1. Si₂₀.₁K₁₂P₄.₈Na₃.₂O₅₉.₈ glass: r2SCAN+rVV10 (remark: a learned potential made the glass; this method failed its lab check; its conductivities tend to be low) thermal conductivity (Allen-Feldman, 300 K) 0.540 W/(m K), thermal diffusivity a (T = 300 K) 0.311 mm²/s